First-principles data

According to r²SCAN, alpha-Ca$_2$P$_2$O$_7$ (for T = 300 K) has an ω at 50% κ$_{ph}$ accumulation (100 nm grains) of 66 cm^-1 and an ω at 90% κ$_{ph}$ accumulation (100 nm grains) of 255 cm^-1.
According to r²SCAN, CdZnGe$_2$As$_4$ (No. 82) (for T = 600 K) has an ω at 50% κ$_{ph}$ accumulation (100 nm grains) of 51 cm^-1 and an ω at 90% κ$_{ph}$ accumulation (100 nm grains) of 126 cm^-1.
According to r2SCAN+U, BiCr$_3$(BO$_3$)$_4$ (No. 155) (for T = 600 K) has an ω at 50% κ$_{ph}$ accumulation (100 nm grains) of 120 cm^-1 and an ω at 90% κ$_{ph}$ accumulation (100 nm grains) of 300 cm^-1.
At the r²SCAN level, platinum scandium oxide (PtSc$_6$O$_{12}$) (No. 148) (for T = 300 K) shows an ω at 50% κ$_{ph}$ accumulation (100 nm grains) of 82 cm^-1 and an ω at 90% κ$_{ph}$ accumulation (100 nm grains) of 278 cm^-1.
At the r²SCAN level, magnesium indium titanium oxide (MgIn$_2$TiO$_6$) (No. 146) (for T = 600 K) shows an ω at 50% κ$_{ph}$ accumulation (100 nm grains) of 75 cm^-1 and an ω at 90% κ$_{ph}$ accumulation (100 nm grains) of 157 cm^-1.
At the r²SCAN level, BaZr$_3$O$_4$F$_6$ (No. 225) (for T = 600 K) shows an ω at 50% κ$_{ph}$ accumulation (100 nm grains) of 68 cm^-1 and an ω at 90% κ$_{ph}$ accumulation (100 nm grains) of 254 cm^-1.
At the r2SCAN+rVV10 level, UOBr$_3$ (No. 136) (for T = 300 K) shows an ω at 50% κ$_{ph}$ accumulation (100 nm grains) of 120 cm^-1 and an ω at 90% κ$_{ph}$ accumulation (100 nm grains) of 543 cm^-1.
According to r²SCAN, Si$_5$O(PO$_4$)$_6$ (No. 148) (for T = 600 K) has an ω at 50% κ$_{ph}$ accumulation (100 nm grains) of 87 cm^-1 and an ω at 90% κ$_{ph}$ accumulation (100 nm grains) of 397 cm^-1.
At the r²SCAN level, iron aluminum silicide (Fe$_2$Al$_3$Si$_3$) (No. 14) (for T = 600 K) shows an ω at 50% κ$_{ph}$ accumulation (100 nm grains) of 59 cm^-1 and an ω at 90% κ$_{ph}$ accumulation (100 nm grains) of 233 cm^-1.
At the r2SCAN+rVV10 level, GdPdBi intermetallic (No. 216) (for T = 300 K) shows an ω at 50% κ$_{ph}$ accumulation (100 nm grains) of 67 cm^-1 and an ω at 90% κ$_{ph}$ accumulation (100 nm grains) of 115 cm^-1.
According to r²SCAN, silver niobium sulfide (AgNbS$_3$) (No. 63) (for T = 300 K) has an ω at 50% κ$_{ph}$ accumulation (100 nm grains) of 134 cm^-1 and an ω at 90% κ$_{ph}$ accumulation (100 nm grains) of 247 cm^-1.
At the r2SCAN+rVV10 level, SiTe (No. 36) (for T = 600 K) shows an ω at 50% κ$_{ph}$ accumulation (100 nm grains) of 68 cm^-1 and an ω at 90% κ$_{ph}$ accumulation (100 nm grains) of 255 cm^-1.